First-principles data

V2SbTe (P-6m2) was studied in DFT-LDA (remark: not the ground state), where its DOS within ~0.2 eV of EF equals 0.915 states/eV per atom, its mean magnitude of the group velocity on the Fermi surface equals 2.039 10⁵ m/s, its near-EF spin polarization equals 34.84 % and its maximum local spin moment equals 1.277 Bohr magnetons.